Computed values

crystal, theory, remark, result
a single Ti adatom at a B step (with a triangular microfacet) of Co(0001), RPBE, the same calculation in r2SCAN+rVV10 missed its lab check on barriers; the search for paths was incomplete, "migration barrier on the upper terrace, by hopping 0.161 eV; activation energy for adatom hopping along the foot of the step 0.101 eV; step-down diffusion barrier via atomic exchange, relative to the upper-edge site 0.373 eV; excess energy of the exchange-descent transition state over the terrace-diffusion transition state 0.369 eV"
single Zr adatom at a triangular-microfacet step edge (B step) on the (111) face of Rh, GGA-PBEsol, the same calculation in r2SCAN+rVV10 missed its lab check on barriers, "migration barrier on the upper terrace, by hopping 0.292 eV; activation energy for adatom hopping along the foot of the step 0.326 eV; descent saddle-point energy for the hop mechanism, relative to the upper-edge adsorption site 0.953 eV; Ehrlich-Schwoebel (ES) barrier, hopping mechanism, as descent saddle minus terrace saddle 0.827 eV; step-down diffusion barrier via atomic exchange, relative to the upper-edge site 0.326 eV; excess energy of the exchange-descent transition state over the terrace-diffusion transition state 0.200 eV"
Al monomer at a close-packed step on Au(100), GGA-PBEsol, the same calculation in r2SCAN+rVV10 missed its lab check on barriers, "migration barrier on the upper terrace, by hopping 1.009 eV; activation energy for adatom hopping along the foot of the step 0.679 eV; descent saddle-point energy for the hop mechanism, relative to the upper-edge adsorption site 1.068 eV; Ehrlich-Schwoebel (ES) barrier, hopping mechanism, as descent saddle minus terrace saddle 0.119 eV; step-down diffusion barrier via atomic exchange, relative to the upper-edge site 0.364 eV; excess energy of the exchange-descent transition state over the terrace-diffusion transition state -0.585 eV"
isolated Au adatom at the A-type step (square microfacet) of Zr(0001), r²SCAN+rVV10, this method missed its lab check on barriers; the slab's magnetism may be an artefact, "migration barrier on the upper terrace, by hopping 0.167 eV; activation energy for adatom hopping along the foot of the step 0.416 eV; descent saddle-point energy for the hop mechanism, relative to the upper-edge adsorption site 0.507 eV; Ehrlich-Schwoebel (ES) barrier, hopping mechanism, as descent saddle minus terrace saddle 0.508 eV; step-down diffusion barrier via atomic exchange, relative to the upper-edge site 0.384 eV; excess energy of the exchange-descent transition state over the terrace-diffusion transition state 0.385 eV"
Mg monomer at a close-packed step on W(110), RPBE, the same calculation in r2SCAN+rVV10 missed its lab check on barriers, "migration barrier on the upper terrace, by hopping 0.226 eV; activation energy for adatom hopping along the foot of the step 0.255 eV; descent saddle-point energy for the hop mechanism, relative to the upper-edge adsorption site 0.508 eV; Ehrlich-Schwoebel (ES) barrier, hopping mechanism, as descent saddle minus terrace saddle 0.348 eV"
isolated Fe adatom at the A-type step (square microfacet) of Cu(111), GGA-PBEsol, the same calculation in r2SCAN+rVV10 missed its lab check on barriers, "migration barrier on the upper terrace, by hopping 0.057 eV; activation energy for adatom hopping along the foot of the step 0.341 eV; descent saddle-point energy for the hop mechanism, relative to the upper-edge adsorption site 0.761 eV; Ehrlich-Schwoebel (ES) barrier, hopping mechanism, as descent saddle minus terrace saddle 0.720 eV; step-down diffusion barrier via atomic exchange, relative to the upper-edge site 0.263 eV; excess energy of the exchange-descent transition state over the terrace-diffusion transition state 0.222 eV"
single Zr adatom at a triangular-microfacet step edge (B step) on the (0001) face of Hf, r²SCAN+rVV10, this method missed its lab check on barriers; the slab's magnetism may be an artefact, "migration barrier on the upper terrace, by hopping 0.057 eV; activation energy for adatom hopping along the foot of the step 0.096 eV; descent saddle-point energy for the hop mechanism, relative to the upper-edge adsorption site 1.416 eV; Ehrlich-Schwoebel (ES) barrier, hopping mechanism, as descent saddle minus terrace saddle 1.366 eV; step-down diffusion barrier via atomic exchange, relative to the upper-edge site 0.401 eV; excess energy of the exchange-descent transition state over the terrace-diffusion transition state 0.351 eV"
Mg monomer at a close-packed step on Ta(110), r²SCAN+rVV10, this method missed its lab check on barriers; the program warned about an electronic state; the slab's magnetism may be an artefact, "migration barrier on the upper terrace, by hopping 0.113 eV; Ehrlich-Schwoebel (ES) barrier, hopping mechanism, as descent saddle minus terrace saddle 0.585 eV"
single Bi adatom at a triangular-microfacet step edge (B step) on the (0001) face of Zn, r²SCAN+rVV10, "this method missed its lab check on barriers; the adatom is metastable, as it's lower once it enters or rearranges the surface", "migration barrier on the upper terrace, by hopping 0.059 eV; activation energy for adatom hopping along the foot of the step 0.322 eV; descent saddle-point energy for the hop mechanism, relative to the upper-edge adsorption site 0.712 eV; Ehrlich-Schwoebel (ES) barrier, hopping mechanism, as descent saddle minus terrace saddle -0.111 eV"
single Cr adatom at a triangular-microfacet step edge (B step) on the (111) face of Al, RPBE, "the same calculation in r2SCAN+rVV10 missed its lab check on barriers; the adatom is metastable, as it's lower once it enters or rearranges the surface; it may sink or react before it hops", "migration barrier on the upper terrace, by hopping 0.029 eV; activation energy for adatom hopping along the foot of the step 0.405 eV; descent saddle-point energy for the hop mechanism, relative to the upper-edge adsorption site 0.312 eV; Ehrlich-Schwoebel (ES) barrier, hopping mechanism, as descent saddle minus terrace saddle 0.243 eV; step-down diffusion barrier via atomic exchange, relative to the upper-edge site 0.004 eV; excess energy of the exchange-descent transition state over the terrace-diffusion transition state -0.065 eV"
single Pd adatom at a step running parallel to the close-packed rows of Pd(100), GGA-PBEsol, the same calculation in r2SCAN+rVV10 missed its lab check on barriers, "migration barrier on the upper terrace, by hopping 0.833 eV; activation energy for adatom hopping along the foot of the step 0.515 eV; descent saddle-point energy for the hop mechanism, relative to the upper-edge adsorption site 1.123 eV; Ehrlich-Schwoebel (ES) barrier, hopping mechanism, as descent saddle minus terrace saddle 0.314 eV; step-down diffusion barrier via atomic exchange, relative to the upper-edge site 0.919 eV; excess energy of the exchange-descent transition state over the terrace-diffusion transition state 0.111 eV"
isolated Mn adatom at the A-type step (square microfacet) of Ti(0001), RPBE, "the same calculation in r2SCAN+rVV10 missed its lab check on barriers; the adatom is metastable, as it's lower once it enters or rearranges the surface; it may sink or react before it hops; the saddle is unconfirmed; functionals disagree on its spin", "migration barrier on the upper terrace, by hopping 0.043 eV; Ehrlich-Schwoebel (ES) barrier, hopping mechanism, as descent saddle minus terrace saddle 0.394 eV; excess energy of the exchange-descent transition state over the terrace-diffusion transition state 0.366 eV"
a single Ta adatom at a close-packed step of Ir(100), GGA-PBEsol, the same calculation in r2SCAN+rVV10 missed its lab check on barriers, "migration barrier on the upper terrace, by hopping 1.534 eV; activation energy for adatom hopping along the foot of the step 1.023 eV; descent saddle-point energy for the hop mechanism, relative to the upper-edge adsorption site 2.261 eV; Ehrlich-Schwoebel (ES) barrier, hopping mechanism, as descent saddle minus terrace saddle 0.944 eV; step-down diffusion barrier via atomic exchange, relative to the upper-edge site 1.392 eV; excess energy of the exchange-descent transition state over the terrace-diffusion transition state 0.075 eV"
single Sn adatom at a triangular-microfacet step edge (B step) on the (0001) face of Ru, RPBE, the same calculation in r2SCAN+rVV10 missed its lab check on barriers, "migration barrier on the upper terrace, by hopping 0.105 eV; activation energy for adatom hopping along the foot of the step 0.314 eV; descent saddle-point energy for the hop mechanism, relative to the upper-edge adsorption site 0.484 eV; Ehrlich-Schwoebel (ES) barrier, hopping mechanism, as descent saddle minus terrace saddle 0.479 eV; step-down diffusion barrier via atomic exchange, relative to the upper-edge site 0.824 eV; excess energy of the exchange-descent transition state over the terrace-diffusion transition state 0.819 eV"